DFT results

Q: What does HSE06 ΔSCF on r2SCAN+rVV10 geometries give for a C atom (bonded to 3 F and C; one of 2 alike) of intact adsorbed hexafluoroacetylacetone (enol) on pristine (-111) facet of m-HfO₂ (coverage 0.76 per nm²) (remark: not checked against measurements; at best metastable, as a reacted form is lower)?
A: The C 1s core-level shift relative to C bonded to 3 F and C in gas-phase Hhfac, averaged over 2 such atoms is -1.32 eV.

Q: What does PBEsol ΔSCF on r2SCAN+rVV10 geometries give for a C atom (in CO; bonded to O, and to 3 W of the surface) of the adsorbed product of the step Ni(CO)4 → Ni(CO)3* + CO* on bare W(110) (coverage 0.88 per nm²) (remark: not checked against measurements; the product may have lower forms)?
A: The C 1s CLS with the bare substrate's work function added, vs. gaseous Ni(CO)₄ (C site bonded to O and Ni) is -4.08 eV.

Q: What does PBEsol ΔSCF on r2SCAN+rVV10 geometries give for a C atom (in a molecule with no bond to the surface; bonded to 3 H and N; one of 8 alike) of intact adsorbed Zr(NMe2)4 on amorphous SiO₂ surface at a coverage of 4.1 Si-CH₃ groups per nm² (coverage 0.69 per nm²) (remark: not checked against measurements; one small patch, and a learned potential made the glass)?
A: The ΔEB C 1s relative to Zr(NMe2)4 in the gas phase, C with 3 H and N neighbours, averaged over 8 atoms is -0.75 eV.

Q: What does RPBE ΔSCF on r2SCAN+rVV10 geometries give for a C atom (bonded to 2 H, N and C; one of 6 alike) of intact adsorbed Ta(NtBu)(NEt2)3 on bare (111)-oriented iridium surface (coverage 0.63 per nm²) (remark: not checked against measurements)?
A: The core-level C 1s binding-energy shift (relative to C bonded to 2 H, N and C in gaseous Ta(NtBu)(NEt2)3, a mean over 6 such atoms, after adding the adsorbate-free surface's work function) is -0.52 eV.